formula  case  theory  remark  d_min(O_molecule–Hf_surface) [Å]  d_min(H_molecule–O_surface) [Å]  d_min(H_molecule–S_surface) [Å]  Q_Bader(adsorbate) [e]
a-HfO2 slab with 6.7 surface OH per nm²  H2O adsorbed on a full inhibitor layer of benzenethiol (bound by PhSH + OH* → C6H5S* + H2O; 4.2 per nm²), in-plane cell area 1.19 nm²  r²SCAN+rVV10  one patch of a glass that a learned potential made  2.37  1.98  2.39  -0.01